vdW-DF gives Cu4Cd2HfSnS8 [Amm2] (remark: doubtful: it includes the strain energy of another functional's geometry) a formation energy from the elements of -0.70 eV per atom.
r²SCAN gives a neutral phosphorus monovacancy (next to 1 Pd and 3 Si) in PdSi2P3 [Imm2] (supercell size: 30 atoms) (remark: doubtful: the average over energy may be far from the value at the Fermi level itself, and can even change the other way) a density of states within about 0.4 eV of the Fermi energy of 0.205 states/eV per atom.
r²SCAN+D3(BJ) gives a sheet of PtPd2Te3Se3 [R3] (2 layers) a mean nearest-neighbor separation of 2.588 Å, a thickness t measured between outermost atomic centres of 7.828 Å and a mean layer spacing of 5.113 Å.
PET-OMAD-S (machine-learned potential) predicts that a neutral Ti vacancy (site 3 of 3) in NaTi5Se8 [C2/m] (28-atom cell, from the pure elements) has an energy of formation of 2.50 eV.
BEEF-vdW predicts that substitutional magnesium on the molybdenum site in Mo2C [P-31m] (1 of 18 replaced) (remark: doubtful: it includes the strain energy of another functional's geometry) has a substitutional energy of 0.46 eV.
GGA-PBEsol gives a thin film exposing the (100) face of Sc5HfN4 (thickness t ≈ 13 Å (ordered-cell indices)) a work function Φ of 2.74 eV.
r²SCAN gives the (100) surface of PtPd3Ni4 [I4/mmm] (9.4 Å film) a work function Φ of 4.90 eV.
r²SCAN gives an isolated sheet of Zr2SSe2Te [Cm] (2-layer slab) (remark: doubtful) a valence band maximum below the vacuum level of 5.27 eV.
PET-OMat-S (machine-learned potential) gives substitutional platinum on the nickel site (next to 6 Au and 6 Ni) in Ni7Au2 [P-31m] (1 of 21 replaced) a substitutional energy of 0.11 eV.
r²SCAN gives CaRuAsF [P4/nmm] a calculated VBM–CBM gap of 0.00 eV.
TASK predicts that the (110) surface of HfNbMnCo [F-43m] (6.5 Å film) has a work function Φ of 3.86 eV.
HSE predicts that ZnTe [Pmmn] has an a-axis length of 4.335 Å, a b of 13.35 Å, a lattice parameter c of 6.524 Å, a calculated density of 5.091 g/cm³, a mean nearest-neighbor separation of 2.641 Å and a minimum nearest-neighbour distance of 2.631 Å. In the lab, ZnTe (F-43m) shows a density of 5.7 g/cm³ (300 K).
HSE predicts that Hf substituting for Ti in YTi2Co3 [P4/mmm] (1 in 8) (remark: doubtful: the cells may be in different spin or electronic states, so their differences needn't come from the stated change) has a substitutional energy of -8.84 eV.
HSE gives a neutral I interstitial in CaTlTeI [R3m] (28-atom cell) (remark: doubtful) a net μ_spin per cell of 0.000 Bohr magnetons and a maximum local spin moment of 0.001 Bohr magnetons.
HSE gives the (101) facet of YGeS [P4/nmm] (10.3-Å-thick slab) a calculated VBM–CBM gap of 0.00 eV.
PBEsol+D3 gives substitutional antimony on the cadmium site in wurtzite-stannite Cu2CdSiS4 (1 of 4 replaced) (remark: doubtful: it includes the strain energy of another functional's geometry) a substitutional energy of 2.47 eV.
DD-PBE0 predicts that Li4TeSeO8 [P2221] has a calculated VBM–CBM gap of 4.90 eV.
HSE gives neutral gallium on the yttrium site (6-fold site) in Y4GaN3 [P63/mmc] (48-atom cell, chemical potentials of the pure elements) (remark: doubtful: it includes the strain energy of another functional's geometry) an energy of formation of 5.00 eV.
HSE gives the (010) facet of La2C2O [C2/c] (6.4-Å-thick slab) a density of states within about 0.2 eV of the Fermi energy of 0.353 states/eV per atom.
GGA-PBEsol gives a neutral boron interstitial in Ti3Rh2In3 [P-62m] (supercell size: 24 atoms) a density of states within about 0.4 eV of the Fermi energy of 0.691 states/eV per atom.
HSE gives Cd7S5Se2 [I-4m2] a calculated largest energy gap near the Fermi level of 1.824 eV and a calculated energy gap between occupied and unoccupied states of 1.824 eV.
PET-OMat-S (machine-learned potential) gives Fe2Co3PtNi2 [Cmmm] a G_H of 87.33 GPa, an E_VRH of 226.5 GPa, a VRH Poisson's ratio of 0.297, a polycrystalline longitudinal sound velocity of 5.328 km s⁻¹, a shear sound speed (polycrystalline) of 2.865 km s⁻¹ and a Debye temperature from elastic constants of 419.2 K.
SCAN+rVV10 predicts that substitutional phosphorus on the sulfur site (next to 1 Mo and 2 Ti) in TiMo2S3Se3 [Cm] (1 of 9 replaced) (remark: doubtful: it includes the strain energy of another functional's geometry) has a substitutional energy of 1.95 eV.
GGA-PBEsol predicts that the (100) facet of IrPdGe [P4/nmm] (7.7-Å-thick slab) has a density of states within about 0.2 eV of the Fermi energy of 0.724 states/eV per atom.